Simulation summary

Q: What does DFT-r2SCAN give for Y2MgPt2 (space group Immm)?
A: The volume is 21.5 Å³ per atom.